First-principles data

- W$_3$O$_7$F (Cmmm, #65): r²SCAN+U plasma frequency ω$_p$ 3.89 eV, Fermi velocity v$_F$ (rms) 7.88 ×10⁵ m/s, product of electrical resistivity ρ and carrier mean free path λ 26.2 ×10⁻¹⁶ Ω m², lowest plasma frequency ω$_p$ 0.32 eV, largest intraband plasma frequency 6.70 eV, best-axis ρλ 8.81 ×10⁻¹⁶ Ω m²
- Ba$_2$Ag$_4$ZnIn$_3$ (P$\bar{4}$m2, #115): r2SCAN plasma frequency ω$_p$ 4.16 eV, Fermi velocity v$_F$ (rms) 4.98 ×10⁵ m/s, product of electrical resistivity ρ and carrier mean free path λ 15.7 ×10⁻¹⁶ Ω m², lowest plasma frequency ω$_p$ 3.75 eV, largest intraband plasma frequency 4.36 eV, best-axis ρλ 13.7 ×10⁻¹⁶ Ω m²